Calculated properties

RPBE ΔSCF on r2SCAN+rVV10 geometries predicts that a surface Cu atom (bonded to 8 Cu, and to N of the adsorbate; 0.1 Å above the adsorbate-free surface's top heavy atom; one of 4 alike) beside intact adsorbed NO on clean (100) surface of copper (adsorption density 0.99 nm⁻²) has a Cu 2p3/2 core-level binding energy (CLBE, Fermi-level reference, aligned to one measured peak) of 932.67 eV and a binding energy offset of the copper 2p3/2 photoemission peak from the substrate's own peak of -0.14 eV.